Cu<sub>2</sub>Se<sub>2</sub>SiTe<sub>2</sub>Zn (No. 5), point defect Ge<sub>Si</sub>, 1 of 4 replaced
functional: MACE-MPA-0 (machine-learned potential)
substitution energy: 0.09 eV

Ge<sub>7</sub>Si<sub>6</sub>Sn<sub>3</sub> (No. 8), neutral point defect Si<sub>Ge</sub> (site 1 of 7), 48-atom supercell, elemental reference states
functional: r²SCAN+SOC
remark: doubtful: it includes the strain energy of another functional's geometry
formation energy: 0.08 eV

Au<sub>4</sub>Ag<sub>2</sub>LiCd<sub>2</sub> intermetallic (No. 8)
functional: DFT-PBEsol
average volume per atom: 17.0 Å3/atom

BaPtZn intermetallic (No. 194), point defect In<sub>Zn</sub>, 1 of 12 replaced
functional: r²SCAN+SOC
DOS near E<sub>F</sub> (about ±0.4 eV): 0.451 states/eV per atom

WMo<sub>2</sub>Cr intermetallic (No. 123)
functional: DFT-PBEsol
E<sub>form</sub>: 0.06 eV per atom

SrZnGa intermetallic (No. 44), (100)-oriented surface, film thickness 9.2 Å
functional: r²SCAN+SOC
calculated band gap: 0.00 eV

RuCu<sub>4</sub>Au<sub>4</sub> intermetallic (No. 139)
functional: DFT-PBEsol
DOS near E<sub>F</sub> (about ±0.4 eV): 0.770 states/eV per atom
near-E<sub>F</sub> spin polarization: -12.95 %
largest local magnetic moment (spin contribution): 0.490 Bohr magnetons

AgF (silver(I) fluoride) (No. 194)
functional: DFT-HSE06
calculated band gap: 1.51 eV
observed: AgF (phase not stated): band gap 2.8 eV (single crystal, indirect)

ScZr4N4 (I4/m), Y substituting for Sc, 1 in 4
functional: DFT-PBEsol
DOS near E<sub>F</sub> (about ±0.4 eV): 0.354 states/eV per atom

Ga<sub>4</sub>AlSb<sub>5</sub> (gallium aluminum antimonide) (No. 119), (100)-oriented surface, film thickness 6.5 Å
functional: HISS
ionization potential: 5.24 eV

In4GeS3 (Pmmn), (100) surface, 8.3 Å film
functional: HISS
calculated band gap: 0.00 eV

As<sub>5</sub>In<sub>8</sub>P<sub>3</sub> (No. 156), neutral point defect v<sub>As</sub> (site 4 of 5), 48-atom supercell
functional: PBEsol+D3(BJ)
remark: doubtful
net spin magnetization integrated over the cell: 0.334 Bohr magnetons
largest local magnetic moment (spin contribution): 0.033 Bohr magnetons